I6 In2 La1 Na1 in R3, rhombohedral, -4.5% [0001] uniaxial strain
functional: DFT-HSE06
calculated direct gap Eg,dir: 3.643 eV
directionally averaged hole effective mass (harmonic mean): 1.434 m₀
strain energy: 2.396 meV/atom
uniaxial normal stress (compression negative): -0.352 GPa

Co3Pd5 in P4/mmm
functional: DFT-HSE06
remark: doubtful: it includes the strain energy of another functional's geometry
E_form: -0.31 eV atom⁻¹

As1 In2 P1 in Pm, monoclinic
functional: PET-OMAD-S (machine-learned potential)
volume: 26.8 Å^3/atom

Bi1 La1 Sb1 Y1 in R3m, rhombohedral, [112̄0] axis strained by +2%, remaining dimensions unchanged
functional: HISS+SOC
calculated VBM–CBM gap: 0.00 eV